DFT results

Compound & Symmetry & Case & Method & Remark & Result \\
\hline
Nb2Pt3 & Immm & - & PBEsol+DMFT & - & highest long-lived on-site d-electron moment in the paramagnetic (PM) phase 0.067 μB; maximum short-time (τ = 0) d-shell moment 1.721 μB; quasiparticle mass renormalization 1.074 \\
AlAsSe$_3$ & C2/m & neutral Se vacancy (next to 2 Al and 1 As), 30-atom supercell, elemental reference states & HSE06+D3(BJ) & doubtful: it includes the strain energy of another functional's geometry & formation energy 2.40 eV \\